We ran r²SCAN on FeCoNi2 (I4/mmm) (-1.2% biaxial strain in the (001) plane) and found that its average volume per atom is 10.7 A^3/atom.